Q: What does r2SCAN give for Y₂OS₂ (space group P2₁/c)?
A: The mean lattice thermal conductivity with one isotope of each element at 300 K by the Boltzmann equation in r2SCAN is 3.95 W/(m K) and the share of the heat-carrying phonons' scattering that is by four-phonon collisions at 300 K by the Boltzmann equation in r2SCAN is 4 %.

Task: estimate the r2SCAN+rVV10 result for Ga₄PtGe₃Te₆ (space group P-3m1) (temperature: 300).
Answer: mean lattice thermal conductivity with one isotope of each element at 300 K by the Boltzmann equation in r2SCAN 11.88 W/(m K), share of the heat-carrying phonons' scattering that is by four-phonon collisions at 300 K by the Boltzmann equation in r2SCAN 8 % and free path beyond which half of the heat is carried at 300 K by the Boltzmann equation in r2SCAN 71.7 nm

Q: What does r2SCAN give for CsInC₂O₆ (space group R-3c) (temperature: 300)?
A: The mean lattice thermal conductivity with one isotope of each element at 300 K by the Boltzmann equation in r2SCAN is 1.37 W/(m K), the share of the heat-carrying phonons' scattering that is by four-phonon collisions at 300 K by the Boltzmann equation in r2SCAN is 29 % and the free path beyond which half of the heat is carried at 300 K by the Boltzmann equation in r2SCAN is 10.0 nm.

Task: estimate the r2SCAN result for W₂ZnLa₂Ba₂O₁₂ (space group R-3).
Answer: mean lattice thermal conductivity with one isotope of each element at 300 K by the Boltzmann equation in r2SCAN 2.27 W/(m K) and share of the heat-carrying phonons' scattering that is by four-phonon collisions at 300 K by the Boltzmann equation in r2SCAN 7 %

Q: What does r2SCAN give for inverse perovskite lithium barium fluoride?
A: The mean lattice thermal conductivity with one isotope of each element at 300 K by the Boltzmann equation in r2SCAN is 3.24 W/(m K) and the share of the heat-carrying phonons' scattering that is by four-phonon collisions at 300 K by the Boltzmann equation in r2SCAN is 11 %.

Task: estimate the r2SCAN result for delafossite copper gallium oxide (space group R-3m).
Answer: mean lattice thermal conductivity with one isotope of each element at 300 K by the Boltzmann equation in r2SCAN 30.18 W/(m K), share of the heat-carrying phonons' scattering that is by four-phonon collisions at 300 K by the Boltzmann equation in r2SCAN 15 % and rise in the lattice thermal conductivity in r2SCAN at 300 K with one isotope of each element 1.8 %

Task: estimate the r2SCAN result for cubic sodium antimonate (space group Fd-3m).
Answer: mean lattice thermal conductivity with one isotope of each element at 300 K by the Boltzmann equation in r2SCAN 3.78 W/(m K) and share of the heat-carrying phonons' scattering that is by four-phonon collisions at 300 K by the Boltzmann equation in r2SCAN 14 %

Task: estimate the r2SCAN result for wurtzite-stannite MgCu₂SiSe₄.
Answer: mean lattice thermal conductivity with one isotope of each element at 300 K by the Boltzmann equation in r2SCAN 3.56 W/(m K) and share of the heat-carrying phonons' scattering that is by four-phonon collisions at 300 K by the Boltzmann equation in r2SCAN 13 %

Q: What does r2SCAN give for CuIn2S3Cl (space group R-3m)?
A: The mean lattice thermal conductivity with one isotope of each element at 300 K by the Boltzmann equation in r2SCAN is 3.13 W/(m K) and the share of the heat-carrying phonons' scattering that is by four-phonon collisions at 300 K by the Boltzmann equation in r2SCAN is 14 %.

Task: estimate the r2SCAN result for clinopyroxene CaZnGe2O6 (space group C2/c).
Answer: mean lattice thermal conductivity with one isotope of each element at 300 K by the Boltzmann equation in r2SCAN 4.19 W/(m K) and share of the heat-carrying phonons' scattering that is by four-phonon collisions at 300 K by the Boltzmann equation in r2SCAN 7 %

Q: What does r2SCAN give for half-Heusler RuVSb (space group F-43m)?
A: The mean lattice thermal conductivity with one isotope of each element at 300 K by the Boltzmann equation in r2SCAN is 17.13 W/(m K) and the share of the heat-carrying phonons' scattering that is by four-phonon collisions at 300 K by the Boltzmann equation in r2SCAN is 6 %.

Task: estimate the r2SCAN result for Ca₃CoC₃N₃ (space group P6₃/m) (temperature: 300).
Answer: mean lattice thermal conductivity with one isotope of each element at 300 K by the Boltzmann equation in r2SCAN 2.08 W/(m K), share of the lattice thermal conductivity that is tunnelling between modes at 300 K by the Boltzmann equation in r2SCAN 19 % and share of the heat-carrying phonons' scattering that is by four-phonon collisions at 300 K by the Boltzmann equation in r2SCAN 27 %